DFT results

[r2SCAN on HSE06 geometries] cubic Y2O3 (Ia-3), Ge on Y's site next to a vacancy of O, charge 0, spin 1/2, on the Y site with 6 O at a mean 2.28 Å, about C1 symmetry, nucleus: Y with 5 O at 2.17 to 2.31 Å, 3.71 Å from the atom with the most spin (remark: this charge is never the stable one; the isotropic part lacks core polarization): ⁸⁹Y Fermi contact coupling a_iso = -25.3 MHz, ⁸⁹Y uniaxial hyperfine constant (A∥ − a_iso)/2 = -3.23 MHz